Simulation summary

HSE06 hybrid DFT run on diamond-cubic Ge, Au_Ge, most stable geometry for each charge state (remark: the spin is unsure; a charge isn't stable at this strain) finished: change in formation energy at -2% biaxial strain in the (001) plane in the most favourable orientation (charge 0) = 35 meV, change in formation energy at +2% biaxial strain in the (001) plane in the most favourable orientation (charge 0) = -79 meV